4H-carborundum, In atom occupying a C lattice site (In_{C}), 4H polytype, hexagonal (h) C site, charge +1, 2 unpaired electrons, no free-carrier scattering, averaged over directions by PBEsol (partly with r2SCAN force constants) + T-matrix and Boltzmann transport (remark: the same calculation in r2SCAN missed its lab check on dopants that give free carriers; the defect's scattering is probably a little low; leaves out scattering by the defect's spin or reorientation; from a small supercell, whose images affect the defect strongly; sensitive to a small gap between the defect's levels) → lattice thermal conductivity at 300 K (1e17 defects/cm³) 422 W/(m K), lattice thermal conductivity at 300 K (1e18 defects/cm³) 397 W/(m K), lattice thermal conductivity at 300 K (1e19 defects/cm³) 283 W/(m K), lattice thermal conductivity at 300 K (1e20 defects/cm³) 114 W/(m K)